At the r²SCAN level, Zr4ZnS8 (space group R-3m) shows a resistivity × MFP, worst axis of 42.7 ×10⁻¹⁶ Ω m².
At the r²SCAN level, Al5ZnFe4 (space group Pmmm) shows a resistivity × MFP, worst axis of 38.9 ×10⁻¹⁶ Ω m².
According to r²SCAN, In3Pd2Ba (space group Cmcm) has a resistivity × MFP, worst axis of 21.8 ×10⁻¹⁶ Ω m².
At the r²SCAN level, AgCu3 (space group Cmcm) shows a resistivity × MFP, worst axis of 8.66 ×10⁻¹⁶ Ω m².